DFT results

When scheelite CaWO4 (-3% uniaxial strain along [001]) is calculated with revTPSS, the calculated smallest direct gap is 4.124 eV. When Sc4Ag2ZnAl in #166 is calculated with WC, the density of states within about 0.2 eV of the Fermi level is 0.935 states/eV per atom.